DFT results

Compound; Case; Functional; Remark; Result
amorphous SiO2 surface model (OH coverage = 4.1 nm⁻²); band of the rock of CH3 bonded to O (4 modes per cell) at the reacting site after the step O-H* + SiPh(OMe)3 → O-SiPh(OMe)2* + MeOH, 1.5 nm² cell; rev-vdW-DF2; "such values missed their lab check in r2SCAN+rVV10; one small patch, and a learned potential made the glass; the product may have lower forms"; intensity-weighted mean harmonic frequency 1165 cm^-1
clean Si(001)-2×1; band of the symmetric Si-H stretch of SiH2 bonded to C and Ge (one mode per cell) at the reacting site after the step SiH3CH3(g) → SiH2CH3* + H* (at neighbouring atoms of two dimers in one row (bare Ge and bare Ge)), 2.4 nm² cell; DFT-PBEsol; the product may have lower forms; harmonic frequency 2136 cm^-1